First-principles data

compound  space group  system  method  remark  result
orthorhombic zirconium aluminum boride (ZrAlB₄)  Pmmm, no. 47  -  GGA-PBE  -  energy of formation -0.45 eV/atom
cubic lanthanum titanium oxide (La₂Ti₂O₇)  Fd-3m, no. 227  on the lattice of La2Zr2O7  GGA-PBEsol  doubtful  hole mass (harmonic mean over directions) 0.669 m_e